{"compound": "HCOOH on Ru(0001) with 1.3 cod nm⁻² preadsorbed", "system": "1.59 nm² cell, cod: 1,5-cyclooctadiene", "method": "optB88-vdW//rev-vdW-DF2", "remark": "the same calculation in rev-vdW-DF2 missed its lab check on clean surfaces; the clean surface's cell may differ in width", "weakening of adsorption relative to the clean surface (positive if weaker) [eV]": 0.10}
{"compound": "HCO adsorbed on Rh(211) precovered with 1.7 hfac per nm²", "system": "1.78 nm² cell, hfac: hexafluoroacetylacetonate", "method": "RPBE//rev-vdW-DF2", "remark": "the same calculation in rev-vdW-DF2 missed its lab check on clean surfaces; the layer has a lower arrangement that the search missed; the search may have missed a lower arrangement of the layer; the clean surface's cell may differ in width", "weakening of adsorption relative to the clean surface (positive if weaker) [eV]": -0.38}
{"compound": "(CH₃)₃CN-precovered Mo(110) (2.9 (CH₃)₃CN per nm²) with adsorbed HCOOH", "system": "1.75 nm² surface supercell", "method": "RPBE//rev-vdW-DF2", "remark": "the same calculation in rev-vdW-DF2 missed its lab check on clean surfaces; the clean surface's cell may differ in width", "weakening of adsorption relative to the clean surface (positive if weaker) [eV]": 0.80}